First-principles data

CoSi$_2$Y (Cmcm) | revTPSS | magnetic moment 0.00 μ_B/atom
CoNi$_2$ (Pnma) | r²SCAN | magnetic moment 1.10 μ_B/atom
MgBe8P6 (P2/m) | r²SCAN | magnetic moment 0.00 μ_B/atom
HfInS$_5$Sb (C2/m) | r2SCAN+rVV10 | magnetic moment 0.00 μ_B/atom
O$_5$Y$_2$Zn$_2$ (Pnma) | r²SCAN | magnetic moment 0.00 μ_B/atom
O$_7$Ru$_2$Si (C2/c) | r2SCAN+rVV10 | magnetic moment 0.00 μ_B/atom
C$_3$Zr$_4$ (C2/m) | r²SCAN | magnetic moment 0.00 μ_B/atom
F$_4$SnV (P2$_1$/c) | r2SCAN+U+rVV10 (remark: the magnetic order is undecided) | magnetic moment 0.34 μ_B/atom
Ga$_9$W (Cmme) | r²SCAN | magnetic moment 0.00 μ_B/atom
ilmenite potassium metaantimonate | r2SCAN+rVV10 | magnetic moment 0.00 μ_B/atom
LaY2P3 (C2/m) | r2SCAN+rVV10 | magnetic moment 0.00 μ_B/atom
Mg19C2N8TeS2 (P63/mmc) | r²SCAN | magnetic moment 0.00 μ_B/atom
KMnTe$_2$ (I$\bar{4}$m2) | r²SCAN | magnetic moment 1.00 μ_B/atom
HRu$_3$ (P6$_3$22) | r²SCAN | magnetic moment 0.00 μ_B/atom
B$_4$C (boron carbide) (Cm) | r²SCAN | magnetic moment 0.00 μ_B/atom
NaAgNi3O8 (R-3m) | r2SCAN+U | magnetic moment 0.00 μ_B/atom